Computed values

According to WC, Au2Co7Sn3 (P3m1) has a density of states N(E) averaged over approximately EF ± 0.4 eV of 1.115 states/eV per atom, a spin polarisation in the vicinity of the Fermi level of -60.34 % and a maximum atom-resolved spin moment of 1.634 Bohr magnetons. At the GGA-PBEsol level, Y3In2Al2GaN8 (Cm) (uniaxially strained by +2.4% along [100]) shows a cell parameter a of 21.59 Å, a b-axis lattice constant of 3.188 Å, a unit-cell edge length c of 5.681 Å, a crystal density of 6.269 g/cm3, a mean nearest-neighbor separation of 2.167 Å and a minimum first-shell distance around Al of 2.049 Å.